DFT results

When the (100) surface of Mg4ZnO5 (C2/m) (12.9 Å film) is calculated with r2SCAN, the mean NN distance is 1.994 angstrom, the film thickness t from the outermost nuclear positions is 11.91 angstrom and the min. internuclear distance is 1.859 angstrom.